First-principles data

We ran revPBE0 on Cs3Tl2GaO6 (space group C2/m, no. 12) and found that its computed Eg is 3.1 eV.
We ran DFT-r2SCAN on Sn3Ti3C4Ge2 (space group P3m1) (at 1 GPa) and found that its electronic DOS in a window of about ±0.4 eV centered on the Fermi energy is 0.458 states/eV per atom.
We ran DFT-PBEsol on Co4Ta2Si3Ge (space group Amm2, no. 38) and found that its formation enthalpy is -0.5 eV/atom.
When C10H6Br2AgI4N2 (space group P-1, no. 2) (at 1 GPa) is calculated with r2SCAN+D3(BJ) (remark: doubtful: the average over energy may be far from the value at the Fermi level itself, and can even change the other way), the electronic DOS in a window of about ±0.4 eV centered on the Fermi energy is 0.115 states/eV per atom.
We ran DFT-r2SCAN on Au4Si (space group I4/m, no. 87) and found that its density ρ is 15.70 g/cm³, its average nearest-neighbour interatomic distance is 2.568 Å, its a-axis length is 6.152 Å, its length of lattice vector c is 4.559 Å and its mean Si-site bond distance (CN = 12) is 2.904 Å.
We ran HSE06+D3 on GaSCl (space group R3m) and found that its a-axis length is 3.644 Å, its length of lattice vector c is 18.72 Å, its density ρ is 3.175 g/cm³, its average nearest-neighbour interatomic distance is 2.186 Å and its smallest separation between any gallium atom and another atom is 2.119 Å.
When Ca2CoO3 (space group C2/m, no. 12) is calculated with rigid-ion Morse (force field) (remark: not the ground state), the bulk modulus is 125 GPa.
When Mn3WO6 (space group R-3, no. 148) is calculated with LDA+U+SOC (remark: not the ground state), the computed Eg is 1.3 eV.